DFT results

With PBEsol (partly with r2SCAN force constants) + T-matrix and Boltzmann transport, we obtain for vanadium replacing silicon in 4H-silicon carbide (orientation-averaged, quasicubic silicon position in the 4H lattice, net charge -1, 2 unpaired e⁻, defect conc. 1 x 10^20 cm^-3, free-carrier scattering not included) (remark: the same calculation in r2SCAN missed its lab check on dopants that give free carriers; the defect's scattering is probably a little low; leaves out scattering by the defect's spin or reorientation; from a small supercell, whose images affect the defect strongly; sensitive to a small gap between the defect's levels) a reduction of the lattice thermal conductivity at 300 K of 53 % and an added thermal resistivity at 300 K of 2.7 m K/kW.

Calculations on In(Be) in wurtzite beryllium oxide (space group P6_3mc, no. 186) (+1 charge state, 1 × 10²⁰ defects per cm³, excluding scattering by free carriers, isotropic average) with PBEsol (partly with r2SCAN force constants) + T-matrix and Boltzmann transport (remark: the same calculation in r2SCAN missed its lab check on dopants that give free carriers; the defect's scattering is probably a little low; from a small supercell, whose images affect the defect strongly) yield a reduction of the lattice thermal conductivity at 300 K of 58 % and an added thermal resistivity at 300 K of 3.7 m K/kW.

Calculations on Mg(i) in germanium-I ([defect] = 1×10²⁰ cm⁻³, q = +2, ignoring scattering from mobile carriers) with HSE06 (partly with r2SCAN force constants) + T-matrix and Boltzmann transport (remark: the same calculation in r2SCAN missed its lab check on dopants that give free carriers) yield a reduction of the lattice thermal conductivity at 300 K of 20 % and an added thermal resistivity at 300 K of 3.8 m K/kW.

Calculations on Ce(Mg) in cubic magnesium oxide (MgO) (space group Fm-3m, no. 225) ([defect] = 1×10²⁰ cm⁻³, q = +2, ignoring scattering from mobile carriers) with HSE06 (partly with r2SCAN force constants) + T-matrix and Boltzmann transport (remark: the same calculation in r2SCAN missed its lab check on dopants that give free carriers; the defect's scattering is probably a little low) yield a reduction of the lattice thermal conductivity at 300 K of 36 % and an added thermal resistivity at 300 K of 10 m K/kW.

With r2SCAN + T-matrix and Boltzmann transport, we obtain for C on As's site in zinc-blende InAs (space group F-43m) (charge -1, no free-carrier scattering, 1e20 defects/cm³) (remark: this method missed its lab check on dopants that give free carriers; the defect's scattering is probably a little low; the host's gap nearly or wholly closes in this functional) a reduction of the lattice thermal conductivity at 300 K of 26 % and an added thermal resistivity at 300 K of 15 m K/kW.

With PBEsol (partly with r2SCAN force constants) + T-matrix and Boltzmann transport, we obtain for Se(As) in ZB gallium arsenide ([defect] = 1×10²⁰ cm⁻³, q = +1, ignoring scattering from mobile carriers) (remark: the same calculation in r2SCAN missed its lab check on dopants that give free carriers; the defect's scattering is probably a little low) a reduction of the lattice thermal conductivity at 300 K of 9.0 % and an added thermal resistivity at 300 K of 2.8 m K/kW.

Calculations on Cr(C) in cubic carbon (C) (space group Fd-3m, no. 227) (neutral charge state, spin moment 2 μB, defect density 1×10²⁰ cm⁻³) with PBEsol (partly with r2SCAN force constants) + T-matrix and Boltzmann transport (remark: the same calculation in r2SCAN missed its lab check; leaves out scattering by the defect's spin or reorientation; from a small supercell, whose images affect the defect strongly) yield a reduction of the lattice thermal conductivity at 300 K of 75 % and an added thermal resistivity at 300 K of 1.3 m K/kW.

With r2SCAN + T-matrix and Boltzmann transport, we obtain for Li(Zn) in rhombohedral indium gallium zinc oxide (ZnInGaO4) (space group R3m, no. 160) (ordered host, defect charge -1, defect density 1E20/cm³, carrier scattering of phonons omitted, direction-averaged) (remark: this method missed its lab check on dopants that give free carriers; the defect's scattering is probably a little low; the real, disordered material conducts heat much less well; probably a little high, from the phonon mesh) a reduction of the lattice thermal conductivity at 300 K of 10 % and an added thermal resistivity at 300 K of 4.5 m K/kW.